Calculated properties

Calculations on Mn2FeO3 [P2/m] with DFT-PBE yield a lattice constant a of 5.374 Å, a lattice constant b of 3.104 Å, a lattice constant c of 7.585 Å, a density of 5.609 g/cm³, a mean distance to the nearest neighbour of 2.178 Å and a β of the conventional cell of 90.41 °.

Calculations on CuBe4As3 [P-6m2] with DFT-PBEsol yield a density of 4.671 g/cm³, a mean distance to the nearest neighbour of 2.403 Å, a lattice constant a of 4.086 Å, a lattice constant c of 7.976 Å and a mean distance from the Be site to its first shell of neighbours of 2.543 Å.

With DFT-PBEsol, we obtain for CdZnO2 [R3m] (8 GPa) a lattice constant a of 3.279 Å, a lattice constant c of 16.87 Å, a density of 6.650 g/cm³, a mean distance to the nearest neighbour of 1.981 Å, a shortest distance from O to its first shell of neighbours of 1.902 Å and a longest distance from O to its first shell of neighbours of 2.145 Å.

Calculations on Ga3Al2As3Sb2 [I-4m2] with DFT-PBE yield a lattice constant a of 4.204 Å, a lattice constant c of 29.62 Å, a density of 4.640 g/cm³, a mean distance to the nearest neighbour of 2.547 Å, a shortest distance from Sb to its first shell of neighbours of 2.645 Å and a longest distance from Sb to its first shell of neighbours of 2.651 Å.